DFT results

1. Si(100)-(2×1) with coadsorbed NH2 and H (one pair per dimer, all NH2 along one edge of the dimer row), cell's unreacted Si-H bonds (3, held in place) around the step N-H* + SiMe3(NMe2) → N-SiMe3* + HNMe2, cell covering 1.2 square nanometres: PBEsol Born charges (remark: not checked against measurements; rough, from few k-points) summed IR stretch intensity (before the step, E ⊥ surface) 49 km/mol
2. an isolated pair of neutral Cl and Re atoms, lowest electronic state found, spin-unrestricted: scalar-relativistic LDA (remark: unlike r2SCAN's) Nα − Nβ at R = 1.4 Å 0.00, Nα − Nβ at R = 1.5 Å 2
3. rutile TiO2/SiO2 (001) superlattice, 2 + 2 cation planes per period, cell relaxed to zero stress, P-421m: DD-PBE0 on r2SCAN+rVV10 geometries (remark: not checked against measurements) calculated bandgap energy 3.30 eV
4. diffusion of Co atoms along the Σ5 (210) symmetric tilt grain boundary ([001] tilt axis) in bcc Nb: DFT (PBEsol) (remark: the same calculation in r2SCAN missed its lab check) Co_Nb–V_Nb pair migration barrier along [001] 1.92 eV, Co_Nb–V_Nb pair migration barrier along [1-20] 2.26 eV, migration activation energy Em of interstitial(cy) Co parallel to [001] 1.26 eV